Simulation summary

| crystal | symmetry | case | functional | result |
|---|---|---|---|---|
| TaCa2O4 | Pnnm, #58 | spin-restricted | DFT (r2SCAN) | D_calc 6.10 g/cm3; cohesive energy (E_coh) 6.47 eV per atom |
| Y2Mn2Te5 | P-4m2 | - | r2SCAN+rVV10 | D_calc 5.15 g/cm3; ΔE vs. competing phases 36 meV per atom; cohesive energy (E_coh) 4.28 eV per atom |
| Nb2MnLi2O5 | R3m, #160 | - | hybrid DFT (HSE06) | D_calc 5.58 g/cm3; ΔE vs. competing phases 54 meV per atom |
| PaTh4Bi3O15 | R3m, #160 | - | DFT (r2SCAN) | D_calc 9.69 g/cm3; ΔE vs. competing phases 63 meV per atom; cohesive energy (E_coh) 6.61 eV per atom |
| Be37Si5P26 | C222 | - | SCAN | D_calc 2.29 g/cm3 |
| CrKF3 | I4/mcm, #140 | - | r2SCAN+U | D_calc 3.35 g/cm3; ΔE vs. competing phases 47 meV per atom |
| Al2CaSiC3 | Pnma, #62 | - | DFT (r2SCAN) | D_calc 3.07 g/cm3; ΔE vs. competing phases 134 meV per atom; cohesive energy (E_coh) 5.46 eV per atom |
| Mg3Pt3Te4 | Cmmm | no spin | DFT (r2SCAN) | D_calc 7.46 g/cm3; cohesive energy (E_coh) 3.25 eV per atom; density of states at the Fermi level 0.497 per eV per atom |